1. trisilylamine adsorbed on W(110), with half a layer of O in threefold hollows (2×1), molecular adsorption, coverage 0.88 nm⁻²: rev-vdW-DF2 (remark: at best metastable, as a reacted form is lower in r2SCAN+rVV10) shortest bond length between an H atom of the adsorbate and an W atom of the surface 1.97 Å